First-principles data

compound, method, remark, Cahill-Pohl minimum thermal conductivity at 300 K [W m⁻¹ K⁻¹], Cahill–Pohl κ_min in the high-temperature limit [W m⁻¹ K⁻¹], speed of sound (longitudinal) [km s⁻¹], shear-wave velocity V_S [km s⁻¹]
amorphous Si58Zn33Sr9 oxide, r2SCAN+rVV10, a learned potential made the glass, 0.88, 0.97, 4.76, 2.65
melt-quenched amorphous (HfO₂)₀.₅₁(BaO)₀.₂₈(TiO₂)₀.₂₁, r2SCAN+rVV10, a learned potential made the glass, 0.73, 0.78, 4.18, 2.15
amorphous Nb50La27Al23 oxide, r2SCAN+rVV10, a learned potential made the glass, 0.88, 0.98, 4.97, 2.56
melt-quenched amorphous Ge₇Sb₅₄Te₂₅Se₁₄, r2SCAN+rVV10, a learned potential made the glass; its conductivities tend to be high, 0.27, 0.27, 2.38, 1.27